Computed values

Within r²SCAN, oxygen-vacancy–hydrogen complex near the interface of an amorphous HfO<sub>2</sub> film on amorphous InGa<sub>3</sub>Zn<sub>2</sub>O<sub>8</sub> (0.7 Å deep in a-InGa<sub>3</sub>Zn<sub>2</sub>O<sub>8</sub>, measured from interface 2) (remark: one site in one model; a lower structure may be missing; the passivant doesn't stay bonded at the defect; a nearby site is lower; a lower state of another sort isn't counted; includes a wider rearrangement of the stack; its depth differs with its charge; not checked against measurements) is found to have an E<sub>b</sub> (positive if bound) vs. interstitial H 4.9 Å into amorphous InGa<sub>3</sub>Zn<sub>2</sub>O<sub>8</sub>, E<sub>F</sub> at the valence band maximum of amorphous InGa<sub>3</sub>Zn<sub>2</sub>O<sub>8</sub> of -0.59 eV, a H binding energy relative to interstitial H 4.9 Å into a-InGa<sub>3</sub>Zn<sub>2</sub>O<sub>8</sub>, positive if bound, E<sub>F</sub> at midgap of a-InGa<sub>3</sub>Zn<sub>2</sub>O<sub>8</sub> of -0.59 eV and a binding energy relative to interstitial H 4.9 Å into amorphous InGa<sub>3</sub>Zn<sub>2</sub>O<sub>8</sub>, bound positive, Fermi level at the amorphous InGa<sub>3</sub>Zn<sub>2</sub>O<sub>8</sub> conduction band edge of -0.59 eV.